First-principles data

With HISS, we obtain for a Ge dangling bond (backed by three Ge) near the interface of GeO2 on Ge(111) (0.8 Å into the Ge from interface 2) (remark: one site in one model; the same calculation in HSE06 failed its lab check on Si and SiC) a Fermi energy relative to the Ge VBM at which charge states 0 and -1 are equally stable of 0.45 eV. With HSE06, we obtain for a Ge dangling bond (backed by three Ge) with added OH near the HfO2/Ge(001) interface (0.6 Å into the Ge from interface 2, the lower (001) face of Ge against HfO2) (remark: one site in one model; one charge is only metastable; a lower structure may be missing; the passivant also bonds to other atoms; a nearby site is lower; a lower state of another sort isn't counted; its depth differs with its charge; this method missed its lab check) a Fermi energy relative to the Ge VBM at which charge states 0 and -1 are equally stable of 1.63 eV.